Simulation summary

Calculations on SbN9 (space group R-3) (at p = 4 GPa) with G0W0+BSE yield a RI at 589 nm (incl. excitons) of 2.230.
With HSE06+BSE, we obtain for ZnMg3O4 (space group C2/m) (+0.75% biaxial strain parallel to (100)) a RI at 589 nm (incl. excitons) of 1.915.